Compound  Symmetry  Theory  Result
Tl3Ce2PrS6  C2/m  r²SCAN+rVV10  closest Ce–S contact distance 2.86 Å; closest Pr–S contact distance 2.87 Å; closest Tl–S contact distance 3.24 Å
Al11FeLa  #12  r2SCAN  bulk modulus B 86 GPa
Mo3C2  R-3c  r2SCAN  unscreened Drude plasma energy 4.61 eV; smallest principal Drude plasma energy ħω_p 4.55 eV; localised surface plasmon Q factor (−ε_1/ε_2) for 633 nm light 0.07; α_s (opaque sample) 37 %; daylight transmittance of a 10 nm film 17 %; energy width ΔE of the hyperbolic window 0.00 eV
NaO4  #127  HSE06  calculated min. direct gap 1.45 eV
BaMgH3F  Cmcm  HSE06  calculated min. direct gap 3.21 eV; calculated E_g^SOC 2.70 eV
potassium hexacyanoplatinate(IV) (K2Pt(CN)6)  #162  r²SCAN + spin-orbit coupling  r2SCAN+SOC band gap 5.97 eV
InCoTlCl6  #5  r²SCAN+U+rVV10  ΔE to next VB (same spin) 0.08 eV
Fe2La3P2N3  #139  r2SCAN  closest P–N contact distance 1.72 Å; closest Fe–P contact distance 2.21 Å; closest La–N contact distance 2.49 Å
Na4Si2S5  #2  r²SCAN shifted to the HSE06 gap  long-wavelength index of refraction 2.06; optical dielectric constant 4.25; refractive index at 589 nm 2.14; optical anisotropy Δn in the long-wavelength limit 0.116; 589 nm birefringence 0.132; Abbe number 20
Mo2EuTlO8  #60  r2SCAN  m_e* 9.20 mₑ
V2EuO2F8  #2  r²SCAN+rVV10  degree of spin polarization of the current 100 %
C9H14ClN3O3  #4  r²SCAN+rVV10  atomic volume 8.7 Å^3/atom
C6H13NO4  #13  r²SCAN+rVV10  rate of change of the band gap with pressure 17.8 meV/GPa; calculated volume deformation potential of the band gap a_V -0.30 eV; calculated rate of change of the minimum vertical gap with the natural logarithm of volume -0.41 eV; bulk modulus −V(∂P/∂V) 16.6 GPa
MgCa2Cl6  #12  r²SCAN+rVV10  m_e* 1.20 mₑ
zinc chloride (ZnCl2)  #14  r²SCAN + spin-orbit coupling  energy separation of the spin-split valence bands 0.00 meV; valence-band spin-splitting coefficient α 0.00 eV Å; energy separation of the spin-split conduction bands 0.00 meV; k-linear conduction-band spin-splitting coefficient 0.00 eV Å
ordered ZrBr1.5Cl0.5  #31  r²SCAN+rVV10  hole density-of-states effective mass 1.7 mₑ; 300 K effective density of valence-band states N_V 5.5e+19 cm⁻³; energy offset between the first and second valence bands 0.06 eV
Ca2NiGa3  P63/mmc  r2SCAN  bulk modulus B 68 GPa
Mn3NbB2  #191  r2SCAN  maximum ρλ over the transport axes 15.2 ×10⁻¹⁶ Ω m²; degree of spin polarization of the current 30 %
Ni12Mg2P7  #174  r2SCAN  number of electrons in occupied 3d states per Ni atom 8.9; E_F-referenced center of mass of the occupied Ni 3d partial DOS -2.67 eV; number of electrons in occupied 3p states per P atom 4.0; E_F-referenced center of mass of the occupied P 3p partial DOS -5.59 eV
Y6P2NS3  #12  r2SCAN  number of electrons in occupied 4d states per Y atom 1.9; E_F-referenced center of mass of the occupied Y 4d partial DOS -3.54 eV; number of electrons in occupied 3p states per P atom 3.9; E_F-referenced center of mass of the occupied P 3p partial DOS -3.33 eV; number of electrons in occupied 2p states per N atom 4.2; E_F-referenced center of mass of the occupied N 2p partial DOS -3.72 eV
Co2YTlCl8  #148  HSE06  calculated band-gap energy 4.32 eV
Sn5In2Ca4  #10  r2SCAN  E_f -0.50 eV/atom
Rh5VTi2  #55  r2SCAN  atomic volume 14.1 Å^3/atom
Sc8CTe3S3  R-3m  r2SCAN  density of states at the Fermi level 0.47 per eV per atom